Simulation summary

[rev-vdW-DF2] magnesium replacing one host atom in the outermost plane of the ruthenium (0001) surface (remark: this method missed its lab check on pure metals): reaction energy ΔE for host + Mg(s) → Mg-substituted host + Ru(s) = -1.07 eV, energy of the impurity at this site relative to the same kind of site 4.2 Å deep (negative means more stable here) = -1.73 eV
[r2SCAN+rVV10 on rescaled rev-vdW-DF2 geometries] Al/Ni-terminated (110) face of NiAl with one silicon atom substituted at a top-layer aluminum site (remark: the same calculation in rev-vdW-DF2 missed its lab check on pure metals): reaction energy ΔE for host + Si(s) → Si-substituted host + Al(s) = 0.10 eV, energy of the impurity at this site relative to the same kind of site 4.2 Å deep (negative means more stable here) = -0.27 eV